DFT results

[HSE] Pd9Au2Zn [P4/mmm], Co substituting for Pd (site 1 of 4), 1 in 18: near-Fermi-level density of states (DOS, window half-width ≈ 0.4 eV) = 0.543 states/eV per atom, spin polarization ratio near the Fermi energy = -23.87 %, net spin magnetic moment per cell = 4.948 Bohr magnetons, largest local spin magnetic moment μ_spin = 2.516 Bohr magnetons